Compound, Case, Functional, Remark, Phononic thermal conductivity at room temperature with 1 × 10²¹ defects per cubic centimetre [W/m-K]
zinc-blende silicon carbide, "tungsten incorporated on the carbon sublattice, charge state +2, off-center W, free-carrier scattering neglected", r2SCAN + T-matrix and Boltzmann transport, "this method missed its lab check on dopants that give free carriers; the defect's scattering is probably a little low; may not be converged in the phonon mesh; rough, as it's largely extrapolated to long waves", 37.1